r2SCAN run on PbSnTe2 [P4/mmm] finished: B_0 = 43 GPa
PET-OMAD-S (machine-learned potential) run on Mg2Be3S4Se [Imm2] finished: heat of formation = -1.11 eV atom⁻¹
PBEsol run on Au4Ag4Si [I4/mmm] finished: heat of formation = 0.00 eV atom⁻¹
PBEsol run on Fe14AlGa [Cmmm] finished: heat of formation = -0.06 eV atom⁻¹
PBEsol run on Sc2S2Te [I4/mmm] (remark: doubtful: the gap is so narrow that the bands may be inverted) finished: harmonic average of the effective mass of holes over crystal directions = 0.340 mₑ
EAM (force field) run on MgPd4Au4 [I4/mmm] finished: lowest optical phonon frequency at Γ (imaginary shown as negative) = 63.87 cm-1
GW (G0W0@r2SCAN) run on TlRbLa2O4 [P-6m2], lattice fixed to that of CsRbLa2O4 finished: calculated bandgap = 3.00 eV
PBEsol+DMFT run on Cr3NiP4 [P-1] (remark: not the ground state) finished: largest persistent d-electron local moment in the paramagnet = 1.172 Bohr magnetons, largest instantaneous d-shell moment m_inst = 2.194 Bohr magnetons, quasiparticle mass enhancement 1/Z = 1.946
HSE06 run on LuS2 [P21/c], on the lattice of GdS2 finished: calculated direct band gap = 2.362 eV
PBEsol run on Pd2NiIn [P4/mmm] finished: heat of formation = -0.30 eV atom⁻¹
rev-vdW-DF2 run on AuCl3 [P2_1/c], -1.5% [100] uniaxial strain finished: energy difference ΔE with respect to the unstrained lattice = 0.388 meV atom⁻¹, uniaxial tensile stress (negative in compression) = -0.298 GPa
r2SCAN run on Ge6Si5C3 [Cm], under 8 GPa pressure finished: cell parameter a = 25.19 angstrom, lattice constant b = 3.504 angstrom, lattice parameter c = 5.054 angstrom, density = 4.645 g/cm³, nearest-neighbor distance averaged over all atoms = 2.030 angstrom, shortest Si–X distance (X in the first shell) = 1.880 angstrom